Calculated properties

According to PBE0-D3(BJ)//ωB97X-D3(BJ), the reaction VOCl3(g) + SiH3N(CH3)2(g) → VO(N(CH3)2)Cl2(g) + SiH3Cl(g) (remark: not checked against measurements) has an enthalpy of activation at 298 K (singlet pathway, from separated reactants) of 15.0 kJ mol⁻¹.

At the r2SCAN-D4//ωB97X-D3(BJ) level, the gas-phase ligand exchange Ti(CH3CH(CH3)O)4 + Si2H6 → TiH(CH3CH(CH3)O)3 + CH3CH(CH3)OSiH2SiH3 (remark: not checked against measurements; the saddle lies below the separated products) shows an enthalpy of activation at 298 K (singlet pathway, from separated reactants) of 43.8 kJ mol⁻¹.

According to PBE0-D3(BJ)//ωB97X-D3(BJ), the gas-phase protolysis Ni(CH2CHCH2)Cp + CH3C(O)OH → Ni(CH3C(O)O)Cp + CH3CHCH2 (remark: the same calculation in ωB97M-V missed its lab check on activation energies; spin-contaminated; part of the path wasn't followed, so the barrier may be higher) has an enthalpy of activation at 298 K (singlet pathway, from separated reactants) of 57.8 kJ mol⁻¹.

According to PBE0-D3(BJ)//ωB97X-D3(BJ), the gas-phase insertion Ti(N(CH3)2)2Cl2 + SiF2 → Ti(N(CH3)2)2(SiClF2)Cl (remark: the same calculation in ωB97M-V missed its lab check on activation energies; a lower saddle may exist) has an enthalpy of activation at 298 K (singlet pathway, from separated reactants) of -34.3 kJ mol⁻¹.

At the PBE0-D3(BJ)//ωB97X-D3(BJ) level, the gas-phase oxidative addition of CH3CH2I to IrCl3 to form Ir(C2H5)Cl3I (remark: the same calculation in ωB97M-V missed its lab check on activation energies; strong spin-orbit coupling is left out; backside and radical paths weren't searched) shows an enthalpy of activation at 298 K (triplet pathway, from separated reactants) of -1.0 kJ mol⁻¹.

At the ωB97M-V//ωB97X-D3(BJ) level, the formation of GeH2ClSiCl3 from SiCl4 and GeH2 via gas-phase insertion (remark: this method missed its lab check on activation energies) shows an enthalpy of activation at 298 K (singlet pathway, from separated reactants) of 12.1 kJ mol⁻¹.

According to r2SCAN-D4//ωB97X-D3(BJ) (ωB97X-V for some structures), the protolytic elimination of HCl from WH2(O)Cl2 + H2 to form WH3(O)Cl in the gas phase (remark: the same calculation in ωB97M-V missed its lab check on activation energies; the saddle lies below the separated products) has an enthalpy of activation at 298 K (singlet pathway, from separated reactants) of 101.3 kJ mol⁻¹.

At the ωB97M-V//ωB97X-D3(BJ) level, the formation of CH3Si(CH3)2GeH2Cl from SiCl(CH3)3 and GeH2 via gas-phase insertion (remark: this method missed its lab check on activation energies) shows an enthalpy of activation at 298 K (singlet pathway, from separated reactants) of 21.6 kJ mol⁻¹.